Computed values

formula; symmetry; system; theory; result
monoclinic P3 Rb1 Si11; P2/m; -; HSE06; calculated smallest direct band-gap energy E_g,dir 1.21 eV
monoclinic Ca1 Co2 O4; P2/m; (1 1 1) slab, no spin; r²SCAN+rVV10; surface energy σ 1.29 J/m^2
orthorhombic As1 Bi1 Se3; Pnma; -; HSE06+D3; "calculated smallest direct band-gap energy E_g,dir 1.20 eV; density 7.00 g cm⁻³"
wurtzite MgSe; -; -; r2SCAN; magnetic moment per atom 0.00 μB per atom
Os2GaAl3; C2; -; r2SCAN; "density 10.59 g cm⁻³; decomposition energy ΔE_d (compound minus competing phases) 21 meV/atom; cohesive energy of the solid 5.49 eV atom⁻¹"
hexagonal Mo3 Na1 Se3; P6_3/mmc; -; r²SCAN+rVV10; magnetic moment per atom 0.00 μB per atom
Nb20Co3Pt6Al; Pm; -; r2SCAN; "density 10.82 g cm⁻³; decomposition energy ΔE_d (compound minus competing phases) 28 meV/atom; density of states at the Fermi energy 0.75 per eV per atom"
monoclinic O8 P2 W1; C2/m; -; r²SCAN+rVV10; calculated electronic band gap 2.53 eV